With r2SCAN+rVV10, we obtain for the reaction Ga-O + HBr → Ga-Br + H-O of one molecule with one Ga-O bond in amorphous Ga2O3 (at one 1.79 Å bond picked for a low transition state and for a low product, with the attacked Ga bonded to 4 O, and the leaving O to 2 Ga at an angle of 103° to the bond, in the product) (remark: a learned potential made the glass; other bonds change too; the molecule falls apart with no barrier; the attacked bond doesn't fully break) a d(Ga–O) between the attacked and leaving atoms of 2.05 Å, a distance between the attacked Ga and the Br of the molecule of 2.45 Å, a distance between the attacking molecule's bromine and the transferring hydrogen of 3.89 Å and a distance of the transferred hydrogen atom from the leaving oxygen atom of 0.98 Å.